We ran r2SCAN on orthorhombic ZrAg (#63) and found that its E_f is 0.02 eV per atom. When KCuS2 (Cmcm) (no spin) is calculated with r2SCAN, the mean atomic volume is 27.9 Å^3/atom. When Ta2CAs (P63/mmc) is calculated with PBEsol, quasi-harmonic to first order, the PBEsol coefficient of linear thermal expansion (CLTE) at 300 K, averaged over the three axes is 5.8 ×10⁻⁶ K⁻¹, the average α_L (PBEsol, 300–1000 K) is 6.5 ×10⁻⁶ K⁻¹, the mode-averaged Grüneisen parameter at 300 K calculated with the PBEsol functional is 1.60, the a-axis thermal expansion coefficient at 300 K (PBEsol) is 3.8 ×10⁻⁶ K⁻¹, the PBEsol linear thermal expansion coefficient along the b axis at 300 K is 3.8 ×10⁻⁶ K⁻¹ and the PBEsol linear thermal expansion coefficient along the c axis at 300 K is 9.7 ×10⁻⁶ K⁻¹. We ran r2SCAN on trigonal Mn7As8 (#164) and found that its largest local moment is 3.65 Bohr magnetons, its μ_0M_s is 1.04 T, its unsigned degree of spin polarisation at E_F is 23 % and its energy advantage of parallel spin alignment over the best alternative arrangement is 53 meV per magnetic atom.